| Formula | Symmetry | Case | Theory | Remark | Result |
|---|---|---|---|---|---|
| Cr1 S3 Th1(100) surface | Pnma | 3.5 Å thick film | HSE06 | not the ground state; doubtful: it includes the strain energy of another functional's geometry | specific surface energy 0.33 J m⁻² |
| In8 Mg4 Sr1 | C2/m | neutral native Mg interstitial, 26-site supercell, all Δμ = 0 relative to the elemental phases | r2SCAN+rVV10 | - | defect formation energy 0.95 eV |
| Mo3 W5 | P4/mmm | neutral W vacancy (site 1 of 3), cell size N_atoms = 32 | PBEsol | - | DOS within ~0.4 eV of EF 0.587 states/eV per atom |
| H2 K1 O2 P1 | C2/c | neutral O vacancy, cell size N_atoms = 24 | BLYP | - | calculated widest gap in the density of states around EF 3.665 eV; calculated energy separation between the highest filled and lowest empty states 3.665 eV |